r²SCAN predicts that a Ga atom (neighbours O at 1.80, 1.82 and 1.84 Å; H at 1.70 Å; nearest metal Ga at 3.11 Å; 1.7 Å from the defect) at an O vacancy holding one H (charge +1; as H on metal; the missing O was bonded to 2 Ga and 2 Zn; nearest metals Ga at 1.8 Å, Ga at 1.9 Å, Zn at 2.6 Å, Zn at 3.3 Å and Zn at 3.6 Å) in InGaZnO4 (amorphous, low density, 5.24 g/cm³) (remark: not checked against measurements; a learned potential made the glass; without the cell's charged background, about 0.2 eV higher per unit of positive charge; with the core hole its sign may differ) has a Ga 1s binding energy shift in the initial-state approximation, relative to the Ga mean in the pristine film of 0.48 eV and an initial-state gallium 1s core-electron binding energy minus that of the same atom without the defect of 0.49 eV.